First-principles data

Crystal	System	Theory	Remark	Nuclear quadrupole interaction constant C_Q(¹¹⁵In) [MHz]
a-InGaZnO<sub>4</sub> cooled at a rate of 3 × 10¹² K/s	In atom (bonded to 6 O; to 5 O without the defect; 2.88 Å from the defect) at interstitial H (charge -1; as a hydroxyl; nearest metals Ga at 2.4 Å, Zn at 2.6 Å, Ga at 2.6 Å, In at 2.7 Å and In at 2.9 Å)	HSE06 on r2SCAN geometries	such values missed their lab check, which had only other elements; a learned potential made the glass; metals trap two of the electrons, and in HSE06 such forms are almost never as stable as charge +1; includes a lasting rearrangement of the glass; the sign means little, as η is near 1	87